DFT results

Q: What does r2SCAN meta-GGA give for neutral H_i in Ba3Cu3Si2 (R-3m) (32 atoms/cell)?
A: The N(E) within ~0.4 eV of E_F is 0.365 states/eV per atom.